Calculated properties

rutile GeO2 (P42/mnm) with W on 4.17% of the Ge sites (1.5×10²¹ cm⁻³), periodic array of neutral dopants, at the undoped r2SCAN lattice, site symmetry mmm, no spin-orbit coupling
functional: HSE06 on r2SCAN geometries
remark: not checked against measurements; another form is close in energy, and other methods may prefer it
majority-channel W d-level centroid in the conduction band, E − E_VBM: 5.04 eV
bottom of the W d level in the majority-spin channel of the conduction band, relative to the valence band maximum: 5.01 eV
top of the W d level in the majority-spin channel of the conduction band above the valence band maximum: 5.09 eV
filling of the majority-spin W d level in the conduction band: 0.0 %
W weight of the majority-spin W d level in the conduction band: 68 %